Ti3Nb2Ge3 (P63/mcm, No. 193), (10-10)-oriented surface; r²SCAN; surface energy σ 2.03 J/m²